First-principles data

Within hybrid DFT (HSE06), monoclinic (P21/c) ZrO2 with Al on 12.5% and Ti on 6.25% of cation sites and compensating vacancies on 3.12% of O sites (stress-free, Zr26Al4Ti2O62 SQS supercell, one configuration) (remark: not checked against measurements) is found to have a mean optical dielectric constant of 4.33.
Within r²SCAN+rVV10, monoclinic (P21/c) HfO2 with Al on 6.25% of the cation sites and compensating vacancies on 1.56% of the O sites, with the dopants filling adjacent cation planes in turn, normal to the polar phase's c axis (stress-free, Hf30Al2O63 cell) (remark: not checked against measurements) is found to have a mean optical dielectric constant of 4.47.
Within DFT-LDA, monoclinic (P21/c) ZrO2 with Ti on 3.12% of the cation sites (stress-free, one quasi-random Zr31TiO64 cell) (remark: not checked against measurements) is found to have a mean optical dielectric constant of 5.36.
Within DFT-LDA, the polar Pca2₁ phase of Hf0.5Zr0.5O2 with 12.5 cat.% Ce (stress-free, Hf14Zr14Ce4O64 SQS supercell, one configuration) (remark: not checked against measurements) is found to have a mean optical dielectric constant of 5.66.
the polar Pca2₁ phase of ZrO2 with 6.25 cat.% Y and 6.25 cat.% Nb (stress-free, Zr28Y2Nb2O64 SQS supercell, one configuration) was studied in r²SCAN+rVV10 (remark: not checked against measurements), where its mean optical dielectric constant equals 5.09.
Within hybrid DFT (HSE06), t-Hf0.5Zr0.5O2:Sm (P42/nmc) with 6.25% Sm on the cation sublattice and 1.56% charge-compensating V_O on the O sublattice (stress-free, Hf15Zr15Sm2O63 SQS supercell, one configuration) (remark: not checked against measurements; the tetragonal cell is distorted, and is tetragonal only on average) is found to have a mean optical dielectric constant of 4.53.
calcium and tungsten co-doped tetragonal-phase ZrO2 (P42/nmc), at 6.25% and 6.25% of cation sites, respectively (stress-free, Zr28Ca2W2O64 SQS supercell, one configuration) was studied in DFT (PBEsol) (remark: not checked against measurements), where its mean optical dielectric constant equals 5.53.
Ba-doped polar orthorhombic ZrO2 (Pca2₁) with Ba on 6.25% of cation sites and charge-compensating vacancies on 3.12% of O sites (stress-free, Zr30Ba2O62 SQS supercell, one configuration) was studied in DFT-LDA (remark: not checked against measurements), where its mean optical dielectric constant equals 5.42.
P42/nmc-phase ZrO2 with 3.12% La and 3.12% Y cation substitution, compensated by vacancies on 1.56% of the O sites (stress-free, Zr30LaYO63 SQS supercell, one configuration) was studied in DFT (r2SCAN) (remark: not checked against measurements), where its mean optical dielectric constant equals 5.01.
the polar Pca2₁ phase of Hf0.5Zr0.5O2 with 12.5 cat.% Ti (stress-free, Hf14Zr14Ti4O64 SQS supercell, one configuration) was studied in DFT (PBEsol) (remark: not checked against measurements), where its mean optical dielectric constant equals 5.61.
t-Hf0.75Zr0.25O2:La (P42/nmc) with 12.5% La on the cation sublattice and 3.12% charge-compensating V_O on the O sublattice (stress-free, Hf21Zr7La4O62 SQS supercell, one configuration) was studied in r²SCAN+rVV10 (remark: not checked against measurements; the tetragonal cell is distorted, and is tetragonal only on average; nearer to cubic than to tetragonal), where its mean optical dielectric constant equals 4.78.
Within DFT-LDA, the tetragonal P42/nmc phase of Hf0.5Zr0.5O2 with 3.12% of the O sublattice left vacant without charge compensation (0% biaxial strain relative to the polar phase's (111) plane, lowest-energy orientation for this phase, one Hf16Zr16O62 SQS cell) (remark: not checked against measurements) is found to have a mean optical dielectric constant of 5.97.
monoclinic (P21/c) Hf0.75Zr0.25O2 with Ba on 3.12% of the cation sites and compensating vacancies on 1.56% of the O sites (stress-free, one quasi-random Hf23Zr8BaO63 cell) was studied in DFT-LDA (remark: not checked against measurements), where its mean optical dielectric constant equals 5.06.
Fe-doped m-ZrO2 (P21/c), 6.25 cat% Fe, with 1.56% compensating O vacancies (stress-free, Zr30Fe2O63 SQS supercell, one configuration) was studied in DFT-LDA (remark: not checked against measurements), where its mean optical dielectric constant equals 5.45.
tetragonal (P42/nmc) HfO2 with Y on 12.5% of the cation sites and compensating vacancies on 3.12% of the O sites, with the dopants clustered on neighbouring sites (stress-free, Hf28Y4O62 cell) was studied in hybrid DFT (HSE06) (remark: not checked against measurements; the tetragonal cell is distorted, and is tetragonal only on average; the cell is held, and may deform if free), where its mean optical dielectric constant equals 4.32.
Within hybrid DFT (HSE06), (Y, Nb) co-doped monoclinic HfO2 (P21/c) with 3.12% Y and 3.12% Nb on the cation sites (stress-free, Hf30YNbO64 SQS supercell, one configuration) (remark: not checked against measurements) is found to have a mean optical dielectric constant of 4.30.
t-ZrO2:Sr (P42/nmc) with 6.25% Sr on the cation sublattice and 3.12% charge-compensating V_O on the O sublattice (+2% biaxial strain relative to the polar phase's (111) plane, lowest-energy orientation for this phase, one Zr30Sr2O62 SQS cell) was studied in DFT-LDA (remark: not checked against measurements), where its mean optical dielectric constant equals 5.38.
t-Hf0.5Zr0.5O2:Mg (P42/nmc) with 3.12% Mg on the cation sublattice and 1.56% charge-compensating V_O on the O sublattice (-1% biaxial strain relative to the polar phase's (111) plane, lowest-energy orientation for this phase, one Zr16Hf15MgO63 SQS cell) was studied in DFT (r2SCAN) (remark: not checked against measurements; the tetragonal cell is distorted, and is tetragonal only on average), where its mean optical dielectric constant equals 4.83.
Within DFT (PBEsol), t-ZrO2:Ga (P42/nmc) with 6.25% Ga on the cation sublattice and 1.56% charge-compensating V_O on the O sublattice (-3% biaxial strain relative to the polar phase's (001) plane, lowest-energy orientation for this phase, one Zr30Ga2O63 SQS cell) (remark: not checked against measurements) is found to have a mean optical dielectric constant of 5.48.
Ba-doped m-Hf0.5Zr0.5O2 (P21/c), 9.38 cat% Ba, with 4.69% compensating O vacancies (stress-free, Zr15Hf14Ba3O61 SQS supercell, one configuration) was studied in DFT-LDA (remark: not checked against measurements), where its mean optical dielectric constant equals 5.06.
Y-doped ferroelectric HfO2 (Pca21, 6.25% cation substitution, 1.56% of O sites vacant for charge compensation) with dopants filling adjacent (001) cation planes one after another (unstrained Hf30Y2O63 supercell) was studied in DFT-LDA (remark: not checked against measurements), where its mean optical dielectric constant equals 5.10.
Within hybrid DFT (HSE06), t-HfO2:Y (P42/nmc) with 18.8% Y on the cation sublattice and 4.69% charge-compensating V_O on the O sublattice (stress-free, Hf26Y6O61 SQS supercell, one configuration) (remark: not checked against measurements; the tetragonal cell is distorted, and is tetragonal only on average; nearer to cubic than to tetragonal) is found to have a mean optical dielectric constant of 4.28.
Within r²SCAN+rVV10, monoclinic (P21/c) ZrO2 where Nb occupies 12.5% of the cation sites and N occupies 6.25% of the anion sites (stress-free, Zr28Nb4O60N4 SQS supercell, one configuration) (remark: not checked against measurements) is found to have a mean optical dielectric constant of 5.32.
monoclinic (P21/c) Hf0.5Zr0.5O2 with Al on 12.5% of the cation sites, Ce on 6.25% of the cation sites and compensating vacancies on 3.12% of the O sites (stress-free, one quasi-random Hf13Zr13Al4Ce2O62 cell) was studied in r²SCAN+rVV10 (remark: not checked against measurements), where its mean optical dielectric constant equals 4.67.
the polar Pca2₁ phase of HfO2 with 75 cat.% Zr (stress-free, Zr24Hf8O64 SQS supercell, one configuration) was studied in DFT-LDA (remark: not checked against measurements), where its mean optical dielectric constant equals 5.42.
cerium-doped Hf0.5Zr0.5O2, monoclinic P21/c polymorph, 3.12% cation-site doping (stress-free, Zr16Hf15CeO64 SQS supercell, one configuration) was studied in DFT-LDA (remark: not checked against measurements), where its mean optical dielectric constant equals 5.22.
Within DFT-LDA, the polar Pca2₁ phase of HfO2 with 6.25 cat.% Ti (stress-free, Hf30Ti2O64 SQS supercell, one configuration) (remark: not checked against measurements) is found to have a mean optical dielectric constant of 5.32.
Within hybrid DFT (HSE06), Bi-doped m-ZrO2 (P21/c), 6.25 cat% Bi, with 1.56% compensating O vacancies (stress-free, Zr30Bi2O63 SQS supercell, one configuration) (remark: not checked against measurements) is found to have a mean optical dielectric constant of 4.60.
Ce-doped tetragonal Hf0.5Zr0.5O2 (P42/nmc) with 6.25% of the cation sites substituted (-1% biaxial strain relative to the polar phase's (001) plane, lowest-energy orientation for this phase, one Hf15Zr15Ce2O64 SQS cell) was studied in DFT (PBEsol) (remark: not checked against measurements), where its mean optical dielectric constant equals 5.55.
P42/nmc-phase ZrO2 with 6.25% Ga and 6.25% Sc cation substitution, compensated by vacancies on 3.12% of the O sites (stress-free, Zr28Ga2Sc2O62 SQS supercell, one configuration) was studied in DFT (PBEsol) (remark: not checked against measurements), where its mean optical dielectric constant equals 5.46.
t-Hf0.5Zr0.5O2:Gd (P42/nmc) with 12.5% Gd on the cation sublattice and 3.12% charge-compensating V_O on the O sublattice (0% biaxial strain relative to the polar phase's (001) plane, lowest-energy orientation for this phase, one Hf14Zr14Gd4O62 SQS cell) was studied in DFT (PBEsol) (remark: not checked against measurements; the tetragonal cell is distorted, and is tetragonal only on average), where its mean optical dielectric constant equals 5.24.
Within DFT (PBEsol), ZrO2 with the tetragonal P42/nmc structure (in-plane lattice fixed to the polar phase's (001) plane at -3% biaxial strain, most stable orientation of this phase) (remark: not checked against measurements) is found to have a mean optical dielectric constant of 5.58.